Compound  Space group  Case  Theory  Remark  Result
LaRhIn2  Cmcm  r2SCAN-optimized geometry with lattice parameters a < c < b  hybrid DFT (HSE06)  -  areal ballistic conductance for transport normal to the (001) plane 0.403 ×10¹⁵ S/m²; areal ballistic conductance for transport normal to the (100) plane 0.335 ×10¹⁵ S/m²; areal ballistic conductance for transport normal to the (010) plane 0.324 ×10¹⁵ S/m²; areal ballistic conductance for transport normal to the (110) plane 0.344 ×10¹⁵ S/m²; areal ballistic conductance for transport normal to the (101) plane 0.361 ×10¹⁵ S/m²; areal ballistic conductance for transport normal to the (011) plane 0.391 ×10¹⁵ S/m²
Si(110), H-capped at every top Si atom, with Cl in place of 7.2 H per nm²  -  A = 1.25 nm² per surface cell  RPBE//r2SCAN+rVV10  r2SCAN+rVV10 missed its lab check on level shifts  shift of the vacuum level from the unmodified surface, relative to the potential deep in the slab 1.00 eV
intermediate in the aqueous oxidation of the Si-H bond of Si(OSiH3)3-H (a cluster model of silicon's native oxide) by H2O2 with HCl  -  3 further explicit waters, etchant at 1 mol/L, its parts already together, multistep oxidation; at this point: adduct  ωB97M-V/SMD//B3LYP-D4  -  Si–H(leaving group) Wiberg bond index 0.80; partial charge on the central Si from IAO population analysis 1.61 e; IAO charge on the leaving H -0.22 e
bare Pt(111)  -  tetrakis(dimethylamido)hafnium adsorbed on a full inhibitor layer of 3-hexyne (bound by hexyne → C6H9* + ½ H2; 3.0 per nm²), less one molecule per cell,, 1.67 nm² cell, gas at 10 Pa  transition-state theory on optB88-vdW//r2SCAN+rVV10  not checked against measurements; with estimated vibrations  log10 θ_eq of the intact molecule at 250 °C, neglecting reactions -4.2
amorphous HfO2 surface with an OH density of 6.7 nm⁻²  -  reaction O-H* + SiMe3(NMe2) → O-SiMe3* + HNMe2 (SiMe3(NMe2) = (dimethylamino)trimethylsilane), slab cell with a surface area of 1.19 nm²  HSE06-D3(BJ)//r2SCAN+rVV10  not checked against measurements; one patch of a glass that a learned potential made; other bonds change too  reaction energy to the fully separated products, referenced to the separated reactants -0.55 eV; desorption energy of the gaseous by-product 0.67 eV
4H-SiC  P6_3mc  F_C center, lowest-energy structure taken separately for each charge  hybrid DFT (HSE06)  not checked against measurements  defect relaxation volume for q = 0 6.1 Å³; strain derivative of the formation energy in charge state 0 under tensile biaxial strain in the (001) plane -36 meV/%; rate of change of the formation energy with uniaxial-stress tensile strain along [100], q = 0, lowest value over orientations -74 meV/%; dE_f/dε for uniaxial stress ∥ [100] (ε > 0 in tension, q = 0, max. over orientations) 106 meV/%
the aqueous cleavage of the Si-N bond of Si(NHSiH3)2F-NHSiH3 (a cluster model of silicon nitride) by water  -  3 further explicit waters, in pure water, associative path  DLPNO-CCSD(T)/CBS//B3LYP-D4 plus ωB97M-V/SMD solvation  this method missed its lab check  relative Gibbs energy of the post-reaction complex (25 °C, separated reactants as zero) -18.4 kJ mol⁻¹
GaP  -  O_P center, lowest-energy structure taken separately for each charge  hybrid DFT (HSE06)  not checked against measurements  thermodynamic transition level ε(0/-1) relative to the valence band maximum at a hydrostatic volumetric strain of -1.5% 1.452 eV; thermodynamic transition level ε(0/-1) relative to the valence band maximum at a hydrostatic volumetric strain of +1.5% 1.501 eV; Fermi level above E_V at which the stable charge state changes between 0 and -1, for the lowest-energy defect orientation at -1% strain under uniaxial stress along [110] 1.376 eV; Fermi level above E_V at which the stable charge state changes between 0 and -1, for the lowest-energy defect orientation at +1% strain under uniaxial stress along [110] 1.419 eV
pre-reactive complex for the protonolysis reaction ScCl3 + N2H4 → Sc(NH2NH)Cl2 + HCl in the gas phase  -  multiplicity: singlet  PBE0-D3(BJ)//ωB97X-D3(BJ)  not checked against measurements  enthalpy change from the free reactants at 298 K -157.6 kJ mol⁻¹
aqueous conversion of [In(CH5N)(H2O)5]³⁺ (octahedral, singlet, ligand bound by 1 amine N) to [In(CH5N)(H2O)6]³⁺ (pentagonal bipyramidal, singlet, ligand bound by 1 amine N)  -  balanced by liquid water; ligand, in any protonation state: methylamine  r2SCAN-D4/SMD//B3LYP-D4 with no outer waters  not checked against measurements  ΔG°(25 °C) 9.0 kJ mol⁻¹
Y3Ag3Ga8  Immm  lattice parameters a < b < c  DFT (r2SCAN)  -  a 4.280 Å; cell parameter along the b axis 9.507 Å; cell parameter along the c axis 12.927 Å
fluorine-passivated α-Al2O3(0001) with 15.3 fluorine atoms per nm²  -  reaction Al* + 3 F* + C2H6(g) → Al vacancy + AlF2(C2H5)(g) + HF(g) at a top Al atom (originally bonded to 3 O and 3 F), A = 1.37 nm² per surface cell  rev-vdW-DF2//r2SCAN+rVV10  r2SCAN+rVV10 missed its lab check on which materials etch  overall ΔE per removed atom 5.76 eV
InGaZnO4  P2/m  F on O's site next to Li on Zn's site, Ga and Zn ordered in rows, charge +2, spin 1, on the O site with 3 In and 1 Zn at a mean 2.12 Å, about C1 symmetry, nucleus: Ga with 5 O at 1.87 to 2.11 Å, 1.91 Å from the atom with the most spin  r2SCAN on HSE06 geometries  the isotropic part lacks core polarization; in a test radical the isotropic part was over 25% off the all-electron value  isotropic hf interaction constant a of ⁶⁹Ga -40.3 MHz; ⁶⁹Ga anisotropic hyperfine parameter b (A∥ = a + 2b) 0.54 MHz
amorphous SiO2 surface with an OH density of 4.1 nm⁻²  -  reaction O-H* + HfCp(NMe2)3 → O-Hf(C5H5)(NMe2)2* + HNMe2 (HfCp(NMe2)3 = (cyclopentadienyl)tris(dimethylamido)hafnium) at a full inhibitor layer of 2,2,6,6-tetramethyl-3,5-heptanedione (enol) (bound by Hthd + OH* → C11H19O2* + H2O; 1.4 per nm²), slab cell with a surface area of 1.45 nm²  r2SCAN+rVV10  one patch of a glass that a learned potential made; the reference layer relaxed to a lower form; the slab has a lower form  Bader charge on the reacting O atom in the transition state -1.59 e; Bader charge on the reacting H atom in the transition state 0.48 e; Bader charge on the reacting Hf atom in the transition state 2.36 e; Bader charge on the reacting N atom in the transition state -1.23 e
CH2CHCHCH* + O* → CH2CHCHC* + OH* on Ru(10-11)  -  -  harmonic transition-state theory on RPBE//rev-vdW-DF2  -  log10 of the forward rate constant in s⁻¹ at 200 °C, per site at unit coverages 3.0; log10 of the forward rate constant in s⁻¹ at 300 °C, per site at unit coverages 4.8; log10 of the forward rate constant in s⁻¹ at 400 °C, per site at unit coverages 6.1; log10 k_b (s⁻¹ per site, unit coverages) at 300 °C 4.6
GaN  -  Ni_i center  r2SCAN with HSE06 band edges  a lower state may be missing  zero-phonon line (ZPL) for electron capture at q = +2 1.95 eV; Franck-Condon shift d_FC for capture of an electron by a center of charge +2 0.88 eV; mean phonon energy ħω for electron capture at q = +2 50 meV; lower-bound Huang-Rhys factor for capture of an electron by the defect with charge +2 17.4; classical barrier for nonradiative electron capture in the +2 charge state 0.33 eV; PL band width W(300 K) for electron capture by the +2 state 0.57 eV
an O vacancy with 2 Al in place of 2 Hf beside it near the interface of amorphous HfO2 on amorphous In2O3  -  1.0 Å into the amorphous HfO2 from interface 1  DFT (r2SCAN)  one site in one model; a lower structure may be missing; not checked against measurements  passivation reaction energy (negative if exothermic) exchanging atoms with fcc Al and hcp Hf (Fermi level at mid-gap of amorphous In2O3) 6.67 eV
gaseous HfCl(OEt)⁺  -  doublet, cation of: chloro(ethoxo)hafnium  ωB97X-D3(BJ)  -  net Hirshfeld charge on the Hf atom 1.05 e; net Hirshfeld charge on the Cl atom -0.07 e; Hirshfeld charge on the ethoxy ligand 0.02 e; Hirshfeld spin on Hf 0.97; Hirshfeld spin on Cl 0.02; OEt Hirshfeld spin population 0.01
reaction Ir(EtCp)(CO)2* → Ir(cyclo[C(CHCH3)CHCHCHCH])(CO)2* + H* on Ir(111)  -  -  RPBE//rev-vdW-DF2  -  forward activation barrier from the adsorbed reactant 0.62 eV; E_TS relative to the gas-phase reactant -0.47 eV
polar orthorhombic ZrO2 (S.G. 29, Pca21), 3.12% O site vacancies, uncompensated  -  (111) epilayer, biaxial strain ε_∥ = -2%, cell contents Zr32O62  DFT (PBEsol)  not checked against measurements  mean static k value at fixed strain 24.9; static dielectric constant perpendicular to the film plane at constant strain 26.4; mean optical dielectric constant 6.07; static dielectric constant for E ∥ a (long axis), clamped cell 21.9; static dielectric tensor component ε_22 at constant strain 26.5; ε_cc(0) at fixed strain, c being the polar axis 26.3
gaseous PdCp  -  name: (cyclopentadienyl)palladium  ωB97X-D3(BJ)  a structure keeps a stray imaginary mode  net Hirshfeld charge on the Pd atom 0.45 e; Cp ligand charge (Hirshfeld) -0.45 e; Hirshfeld spin on Pd 0.63; cyclopentadienyl ligand spin population from Hirshfeld analysis 0.37
CCHCHCHCC adsorbate on RuAl(100), Al-terminated  -  -  RPBE//rev-vdW-DF2  the same calculation in rev-vdW-DF2 missed its lab check  ΔE_form (ref. CH4(g) and H2(g)) 10.53 eV
amorphous phase of In-Ga-Zn-O with 4:2:3 cation stoichiometry  -  Zn atom (bonded to 5 O at 1.96 to 2.16 Å), quenched structure 4, no defects  DFT (r2SCAN)  such values missed their lab check; a learned potential made the glass  ⁶⁷Zn quadrupolar coupling constant C_Q -24.1 MHz; asymmetry η_Q of the quadrupole coupling tensor 0.41
clean W(110) surface  -  HfCl4 adsorbed on a full inhibitor layer of ethanethiol (bound by EtSH → C2H5S* + ½ H2; 6.1 per nm²), slab cell with a surface area of 1.48 nm²  rev-vdW-DF2//r2SCAN+rVV10  not checked against measurements  E_ads of the molecule (negative = bound) -0.26 eV